According to DFT-r2SCAN, a Ga atom (with a share of the trapped electrons; neighbours O at 1.89, 1.90 and 1.91 Å; nearest metal Zn at 2.59 Å; 1.6 Å from the defect) at an O vacancy with one H 2.5 Å away (charge -1; as H on metal; the missing O was bonded to 1 Ga and 3 Zn; the metals nearest to the vacant site are Ga at 1.6 Å, Zn at 1.6 Å, Zn at 1.7 Å, Zn at 2.5 Å and Ga at 3.2 Å) in amorphous Ga-Zn-O with Ga:Zn = 1:5 (remark: not checked against measurements; a learned potential made the glass; metals trap two of the electrons, and in HSE06 such forms are almost never as stable as charge +1; without the cell's charged background, about 0.2 eV higher per unit of positive charge; with the core hole its sign may differ) has an initial-state Ga 1s binding-energy shift (relative to its element's mean in the defect-free film) of 0.32 eV and an initial-state Ga 1s binding-energy shift (relative to the same atom without the defect) of 0.08 eV.
According to DFT-r2SCAN, the Be–Ge complex (BeGa–GeGa) in beta-gallium oxide (charge +1, at a 4-fold site of Ga, C1 symmetry, atom: the defect's Be, with 4 O as neighbours) has a single-atom (Einstein) wavenumber (stiffest axis, with all other atoms held) of 667 cm-1, a single-atom (Einstein) wavenumber (middle axis, with all other atoms held) of 606 cm-1 and a single-atom (Einstein) wavenumber (softest axis, with all other atoms held) of 388 cm-1.
According to rev-vdW-DF2//r²SCAN+rVV10, the reaction SnH3* + H* → SnH2* + H2(g) (elimination from an adsorbed fragment; the group's H leaves with the other site's H) at the two atoms of one dimer (Ge-SnH3 and Ge-H) on otherwise H-covered Ge(001) with a (2×1) reconstruction (periodic surface cell, 2.56 nm²) (remark: not checked against measurements; the path's product lies well above the lowest) has a reaction energy (to the separated products) of 1.17 eV, a reaction energy (to the adsorbed products, before desorption) of 1.13 eV and a desorption energy of the gaseous product of 0.04 eV.
According to PBEsol ΔSCF on r²SCAN+rVV10 geometries, a surface Al atom (bonded to 9 Al, and to Ti of the adsorbate; 0.1 Å above the adsorbate-free surface's top heavy atom; one of 2 alike) beside intact adsorbed Ti(NMe2)4 on bare (111)-oriented aluminum surface (coverage = 0.91/nm2) (remark: its lab check passed, but had no case like this; partly dissociated, with a bond stretched by over 18%) has a core-level Al 2p3/2 binding energy (from the Fermi level, calibrated to one measured line) of 72.52 eV and a core-level Al 2p3/2 binding-energy shift (relative to the substrate's own line) of -0.13 eV.
At the DD-PBE0 on HSE06 geometries level, Hf-site In (InHf) in ferroelectric orthorhombic hafnium oxide (charge -2, spin 1/2, about C1 symmetry, nucleus: O with 3 Hf at 2.05 to 2.14 Å, 2.55 Å from the atom with the most spin) (remark: this charge is never the stable one; the electron may be partly the host's own) shows an isotropic ¹⁷O hyperfine coupling a of -66.0 MHz, an axial ¹⁷O hyperfine coupling b (A∥ = a + 2b) of -3.90 MHz, a quadrupole coupling eQVzz/h of ¹⁷O of -0.90 MHz and a net spin on the atom (in its Voronoi cell) of 0.056 electrons.
According to rev-vdW-DF2, the band of the Hf-O stretch of OH bonded to Ga and Hf (one mode per cell) at the reacting site after the step O-HfCl3* + H2O → O-HfCl2(OH)* + HCl (earlier: HfCl4 binds at O-H and loses Cl as HCl) on amorphous InGaZnO4 with 6.9 OH per nm² (1.2 nm² cell) (remark: not checked against measurements; one small patch, and a learned potential made the glass; other bonds also changed, which the equation doesn't show; the product may have lower forms) has an infrared intensity (per cell, field normal to the surface) of 5.7 km/mol.
At the DFT-HSE06 level, Co on Mg's site in MgO (Fm-3m) (charge -1, spin 1, about Oh symmetry, nucleus: Co with 6 O at 2.21 Å, part of the defect and with the most spin) shows a net spin on the atom (in its Voronoi cell) of 1.909 electrons, a net s spin on the atom (in its PAW sphere) of 0.004 electrons, a net p spin on the atom (in its PAW sphere) of 0.005 electrons and a net d spin on the atom (in its PAW sphere) of 1.910 electrons.
According to PBE0-D3(BJ)/SMD//B3LYP-D4, the aqueous oxidation of the Si-Si bond of SiH3-SiH3 (a cluster model of silicon) by H2O2 with HCl (3 further explicit waters, etchant at 1 mol/L, its parts already together, multistep oxidation) (remark: this method missed its lab check; the change with temperature is unreliable; the vibrations don't confirm a saddle) has a log10 of the Eyring rate per bond in s⁻¹ (80 °C, 1 mol/L of preassociated etchant) of -8.6.